Computed values

Within ωB97M-V/SMD//B3LYP-D4, the cleavage of the Cd–Se bond by aqueous OH⁻ in the Cd(OH)(H2O)2-SeH cluster model of CdSe (3 extra explicit H2O, [etchant] = 1 M, hydrolysis pathway) (remark: this method missed its lab check; includes the metal's uptake of water; the metal may hold too few waters) is found to have a reactant-complex free energy at 25 °C, referenced to the free reactants of -20.1 kJ mol⁻¹, a Gibbs energy of the activated complex for cadmium–selenium bond rupture minus that of the isolated reactants at 25 °C of 37.7 kJ mol⁻¹ and a relative free energy of the product complex (PC) at 25 °C, with the sum of the isolated reactants set to zero of 25.9 kJ mol⁻¹.
the cleavage of the Si–O bond in the Zr silicate model cluster SiF3-OZr(OH)3 by aqueous OH⁻ (microsolvated by 3 extra waters, 1 mol/L etchant, associative route) was studied in ωB97M-V/SMD//B3LYP-D4 (remark: this method missed its lab check; includes the metal's uptake of water; the metal may hold too few waters; forms with a further bridge, which can be much lower, were left out), where its reactant-complex free energy at 25 °C, referenced to the free reactants equals -79.1 kJ mol⁻¹, its Gibbs free energy of the first transition state (Si-O bond formation and H transfer) relative to the separated reactants at 25 °C equals -56.8 kJ mol⁻¹, its relative free energy ΔG of the adduct IM1 at 25 °C (separated reactants taken as zero) equals -99.0 kJ mol⁻¹, its free energy at 25 °C of the second activated complex (2 hydrogen transfers) relative to the sum of the individual reactant free energies equals -55.2 kJ mol⁻¹, its ΔG(IM2) relative to isolated reactants (adduct, T = 25 °C) equals -78.4 kJ mol⁻¹ and its relative Gibbs energy of TS3 at 25 °C (Si-O bond formation and H transfer, separated reactants = 0) equals -56.4 kJ mol⁻¹.
the aqueous oxidation of the Si-Si bond of Si(OH)3-SiH2BH3⁻ (a cluster model of boron-doped silicon) by HO2⁻ (1 M etchant, +3 explicit H2O, multi-step oxidation) was studied in ωB97M-V/C-PCM//B3LYP-D4 (remark: this method missed its lab check; continuum solvation is poor at so high a charge), where its reactant-complex free energy at 25 °C, referenced to the free reactants equals 2.0 kJ mol⁻¹, its relative Gibbs energy of TS1 (Si-O formation, 25 °C, separated reactants taken as zero) equals 50.3 kJ mol⁻¹, its Gibbs energy of the addition intermediate at 25 °C measured from the isolated reactants equals 23.9 kJ mol⁻¹, its TS2 free energy relative to the sum of the isolated reactants (Si-O forms as Si-Si and O-O break with H transfer, T = 25 °C) equals 52.2 kJ mol⁻¹ and its relative free energy of the product complex (PC) at 25 °C, with the sum of the isolated reactants set to zero equals -554.2 kJ mol⁻¹.
Within ωB97M-V/SMD//B3LYP-D4, H2O, assisted by NH3, cleaving the Si-Si bond of Si(OH)2-Si in water on an edge of a ten-atom silicon cluster capped with H modelling a (100) surface (microsolvated by 3 extra waters, 1 mol/L etchant, associative route) (remark: this method missed its lab check) is found to have a reactant-complex free energy at 25 °C, referenced to the free reactants of 9.9 kJ mol⁻¹, a Gibbs free energy of the first transition state (Si-O bond formation and H transfer) relative to the separated reactants at 25 °C of 46.8 kJ mol⁻¹, a relative free energy ΔG of the adduct IM1 at 25 °C (separated reactants taken as zero) of 33.1 kJ mol⁻¹, a ΔG_TS2 (Si-Si breaking, T = 25 °C, relative to the free reactants) of 35.5 kJ mol⁻¹, a second-intermediate free energy referenced to the free reactants (bond broken, entering group bonded to the centre, 25 °C) of 3.8 kJ mol⁻¹ and a G(TS3, H transfer) − G(isolated reactants) at 25 °C of 20.6 kJ mol⁻¹.